How well do first-principles methods describe CaSeO4·2H2O (C2/c)?

Formation energy
- calculated, vdW-DF-cx: -1.319 eV/atom
- calculated, DFT (PBEsol): -1.435 eV/atom
- calculated, r2SCAN meta-GGA: -1.45 eV/atom
- calculated, TPSS: -1.291 eV/atom
- calculated, r²SCAN+rVV10: -1.47 eV/atom
- calculated, MACE-MPA-0 (machine-learned potential): -1.52 eV/atom
- experiment: -407.9 kcal/mol for CaSeO4(H2O)2, or -1.474 eV/atom (formation enthalpy, 298 K)
- experiment: -1709 kJ/mol for CaSeO4(H2O)2, or -1.476 eV/atom (formation enthalpy, powder, 298 K, solution calorimetry)

Density
- calculated, r²SCAN+rVV10: 2.83 g/cm³
- experiment: 2.68 g/cm³ (293 K)
- experiment: 2.75 g/cm³ (298 K)
- experiment: 2.7 g/cm³